crystal & space group & case & theory & remark & result \\
\hline
L12 Ag$_{3}$In & - & (111) slab, top layer Ag$_{3}$In, then Ag$_{3}$In & DFT-r2SCAN & - & WF 4.41 eV \\
alpha-Al2O3 & R-3c & C on O's site next to Zr on Al's site & DFT-r2SCAN & C_O–Zr_Al(-2) is lower with its parts further apart; C_O–Zr_Al(-2) has rearranged away from the named sites; the host may rearrange around C_O–Zr_Al(-2) & association energy for (C$_\text{O}$-Zr$_\text{Al}$)$^{2-}$ from C$_\text{O}^{2-}$ + Zr$_\text{Al}^{0}$ (energy cost of separating the pair) 0.77 eV \\
C$_{6}$H$_{11}$N$_{3}$ & No. 15 & point defect V$_\text{H}$, site 8f at 0.25 0.42 0.23 & r2SCAN+rVV10 with HSE06 band edges & - & zero-phonon transition energy for electron capture by the q = +1 defect 3.29 eV; structural relaxation energy after a defect of charge +1 captures an electron 0.94 eV; mean phonon energy ħω for electron capture at q = +1 135 meV; classical activation energy for non-radiative electron capture by a centre of charge +1 1.48 eV; emission peak energy for radiative electron capture in charge state +1 2.36 eV; emission linewidth at 300 K for electron capture by the +1 charge state 0.84 eV \\
Chevrel-phase HgMo$_{6}$S$_{8}$ & - & (10$\bar{1}$1) slab, top layer half a layer of Hg, then S & DFT-r2SCAN & - & WF 4.78 eV \\
D03 TaW$_{3}$ & - & dilute Si dopant & DFT-r2SCAN & it replaces W; with a chemical potential of -0.03 eV for the replaced atom & E$_{sol}$ relative to the pure solute element 0.57 eV \\
palladium diphosphide (PdP$_{2}$) & No. 15 & (110) slab, top layer half a layer of P, then Pd, from the bulk band edges & DFT-HSE06 & - & electron affinity 3.95 eV \\
monoclinic hafnium(IV) oxide & - & point defect F$_\text{i}$ & PBE0 & F_i(+1) can rearrange into a lower defect; the host may rearrange around F_i(0); F_i can rearrange into a lower defect & (1+/0) CTL above the VBM 0.90 eV \\
CdZnSeS & P3m1 & (10-12) surface, ending in half a plane of S over Cd, from the bulk band edges & DFT-r2SCAN & - & electron affinity 5.07 eV \\
SrCa$_{3}$Hf$_{4}$O$_{12}$ & No. 6 & point defect Li$_\text{Ca}$, site 1b at 0.98 0.5 0.91, in the growth that favours it most & r2SCAN with HSE06 band edges & - & defect formation energy at the valence band maximum (q = +2) 1.02 eV; defect formation energy at the valence band maximum (q = 0) 1.97 eV; defect formation energy at the valence band maximum (q = -1) 2.99 eV \\
Ba$_{2}$Mn$_{2}$OSe$_{2}$F$_{2}$ & No. 139 & (101) slab, top layer MnO, then Ba, from the bulk band edges & DFT-HSE06 & - & ionization potential (IP) 3.65 eV \\
Y$_{2}$Fe$_{2}$B$_{2}$C & No. 12 & (001) slab, top layer Y, then B & DFT-r2SCAN & - & atom-projected moment m of the Fe atoms closest to the surface 0.95 μ_B \\
CaRu2As2 & I4/mmm & (001) surface, ending in half a plane of Ca over As & DFT-r2SCAN & - & shift of the outer Ca atoms toward the vacuum, relative to the slab midplane -0.43 angstrom \\